DFT results

Q: What does PET-MAD-S 1.6 (machine-learned potential) give for the (010) As1 In3 P1 Sb1 surface in Cm (8.7 Å film)?
A: The surface formation energy is 0.5 J/m^2.

Q: What does PET-OMat-S (machine-learned potential) give for the (001) iron surface in Fm-3m (7.3 Å film)?
A: The surface formation energy is 2.6 J/m^2.
In the lab, Fe (Im-3m) shows a mean surface energy of 2.1 J/m² (generally measured just below the melting point).

Task: estimate the r2SCAN+rVV10 result for the (100) Bi1 Ga1 Ir1 Ni1 surface in Pmn2_1 (7.8 Å film) (remark: doubtful: it includes the strain energy of another functional's geometry).
Answer: surface formation energy 1.2 J/m^2

Task: estimate the PBEsol result for the (110) surface of ScAlN2 in P4/mmm (8.6 Å film).
Answer: surface formation energy 1.1 J/m^2

Task: estimate the PBE+D3 result for the (001) surface of Ruddlesden-Popper Ba2PbO4 in I4/mmm (13.3 Å film) (remark: doubtful: it includes the strain energy of another functional's geometry).
Answer: surface formation energy 0.7 J/m^2

Q: What does EAM (force field) give for the (10-10) hcp cobalt surface (10.8 Å film)?
A: The surface formation energy is 2.4 J/m^2.
Experiment gives Co (β (HCP), P63/mmc) a mean surface energy of 2.1 J/m².

Q: What does PBEsol give for the (110) vanadium mononitride surface in F-43m (4.6 Å film) (remark: doubtful: it includes the strain energy of another functional's geometry)?
A: The surface formation energy is 1.8 J/m^2.

Task: estimate the rev-vdW-DF2 result for the (100) yttrium nickel borocarbide surface in I4/mmm (5.3 Å film) (remark: doubtful: it includes the strain energy of another functional's geometry).
Answer: surface formation energy 2.5 J/m^2

Task: estimate the rigid-ion Morse (force field) result for the (110) ordered Sn0.5Si0.5O2 surface in I4_1/amd (4.6 Å film).
Answer: surface formation energy 2.1 J/m^2

Q: What does PBE give for the (100) Gd1 Pd1 Ru1 Si2 surface in I-4m2 (4.1 Å film)?
A: The surface formation energy is 1.7 J/m^2.

Q: What does LDA give for the (110) rock salt thorium monosulfide surface (4.0 Å film)?
A: The surface formation energy is 1.6 J/m^2.

Q: What does LAK give for the (001) Ge2 O6 Ti1 surface in C2 (5.8 Å film) (remark: doubtful: it includes the strain energy of another functional's geometry)?
A: The surface formation energy is 1.6 J/m^2.

Q: What does PBE give for the (100) Ge1 Si5 W3 surface in Fmm2 (6.8 Å film) (remark: doubtful: it includes the strain energy of another functional's geometry)?
A: The surface formation energy is 2.1 J/m^2.

Task: estimate the MACE-MPA-0 (machine-learned potential) result for the (11-20) As2 Ga1 In2 P1 surface in P3m1 (6.2 Å film).
Answer: surface formation energy 0.5 J/m^2

Q: What does LDA give for the (001) surface of karrooite (MgTi2O5) in Cmcm (4.9 Å film)?
A: The surface formation energy is 1.6 J/m^2.

Q: What does PBE give for the (110) rock salt tin(II) selenide surface (4.2 Å film) (remark: doubtful: it includes the strain energy of another functional's geometry)?
A: The surface formation energy is 0.1 J/m^2.

Q: What does PBEsol give for the (11-20) ordered In0.8Ga0.2As surface in R3m (6.4 Å film)?
A: The surface formation energy is 0.6 J/m^2.

Q: What does PBE give for the (11-20) Hf1 N2 Ta1 surface in P-6m2 (6.1 Å film)?
A: The surface formation energy is 2.3 J/m^2.

Task: estimate the r2SCAN+D3(BJ) result for the (11-20) ordered AlP0.5Sb0.5 surface in R3m (18.5 Å film).
Answer: surface formation energy 0.8 J/m^2

Task: estimate the PBEsol result for the (11-20) Hg1 Te3 Zn2 surface in P3m1 (4.4 Å film).
Answer: surface formation energy 0.2 J/m^2

Task: estimate the r2SCAN+D4 result for the (11-20) indium(III) fluoride surface in R-3c (13.5 Å film) (remark: doubtful: it includes the strain energy of another functional's geometry).
Answer: surface formation energy 0.9 J/m^2

Task: estimate the MACE-MPA-0 (machine-learned potential) result for the (11-20) surface of InGaP2 in P3m1 (8.1 Å film).
Answer: surface formation energy 0.5 J/m^2

Q: What does PBE give for the (010) Al1 Ta1 surface in Cmmm (10.5 Å film)?
A: The surface formation energy is 2.0 J/m^2.

Q: What does r2SCAN give for the (11-20) copper indium oxide surface in R3m (6.9 Å film) (remark: doubtful: it includes the strain energy of another functional's geometry)?
A: The surface formation energy is 0.8 J/m^2.